First-principles data

Task: estimate the LDA result for SnGeSb4Te4S4 (Cm).
Answer: alloy formation enthalpy from the Cm parent compounds SnGeSb<sub>4</sub>Te<sub>8</sub> and SnGeSb<sub>4</sub>S<sub>8</sub> 29.78 meV/atom